Computed values

CZTSe (I-42m), platinum substitutional on tin (Pt_Sn), 1 out of 4
functional: r²SCAN
a-axis length: 5.696 Å
c-axis length: 11.18 Å
mean dopant–neighbour distance over the 4 closest atoms: 2.443 Å
change in cell volume per atom: -1.896 %

ScGaAlN3 (P63mc), C substituting for N (next to 3 Al and 1 Sc), 1 in 18
functional: r²SCAN
a-axis length: 3.277 Å
c-axis length: 15.67 Å
mean dopant–neighbour distance over the 4 closest atoms: 2.074 Å
change in cell volume per atom: 0.824 %

strontium stannate (C2221)
functional: r²SCAN
a-axis length: 5.770 Å
unit-cell parameter b: 10.02 Å
c-axis length: 9.786 Å

GaAl2P2Sb (I-4m2), indium substitutional on gallium (In_Ga), 1 out of 5
functional: r²SCAN
a-axis length: 4.047 Å
c-axis length: 17.22 Å
mean dopant–neighbour distance over the 4 closest atoms: 2.567 Å
change in cell volume per atom: 1.478 %

In3Ga3S2Te4 (Cm), Zn substituting for Ga (site 2 of 3), 1 in 9
functional: r²SCAN+D3(BJ)
a-axis length: 18.72 Å
unit-cell parameter b: 4.019 Å
c-axis length: 10.26 Å
mean dopant–neighbour distance over the 4 closest atoms: 2.521 Å
change in cell volume per atom: -0.949 %

MgPb4S5 (C2/m), antimony substitutional on lead (Sb_Pb) (site 1 of 2), 1 out of 12
functional: r²SCAN
a-axis length: 7.071 Å
unit-cell parameter b: 4.017 Å
c-axis length: 17.56 Å
mean dopant–neighbour distance over the 6 closest atoms: 2.866 Å
change in cell volume per atom: -0.306 %

B2 NiAl (Pm-3m), Mn substituting for Ni, 1 in 16
functional: r²SCAN
a-axis length: 2.865 Å
mean dopant–neighbour distance over the 8 closest atoms: 2.474 Å
change in cell volume per atom: 0.218 %

ZrCoSi (Pnma), gallium substitutional on silicon (Ga_Si), 1 out of 8
functional: r²SCAN
a-axis length: 6.467 Å
unit-cell parameter b: 3.871 Å
c-axis length: 7.068 Å
mean dopant–neighbour distance over the 9 closest atoms: 2.634 Å
change in cell volume per atom: 0.774 %

Pt3Se4Te2 (R3)
functional: r²SCAN+D3(BJ)
a-axis length: 6.656 Å
c-axis length: 15.52 Å

Ca2Ir2O7 (I41/amd)
functional: r²SCAN
a-axis length: 7.202 Å
c-axis length: 10.19 Å

Ti5Tl3 (Cmmm)
functional: PBEsol
a-axis length: 7.748 Å
unit-cell parameter b: 8.872 Å
c-axis length: 4.293 Å
crystal density: 9.593 g/cc
nearest-neighbor distance averaged over all atoms: 2.867 Å
mean nearest-neighbour (NN) distance of titanium for a coordination number of 12: 2.968 Å

Fr2ZnSe2 (Ibam), aluminum substitutional on zinc (Al_Zn), 1 out of 6
functional: r²SCAN
a-axis length: 7.789 Å
unit-cell parameter b: 14.84 Å
c-axis length: 6.736 Å
mean dopant–neighbour distance over the 4 closest atoms: 2.426 Å
change in cell volume per atom: 3.185 %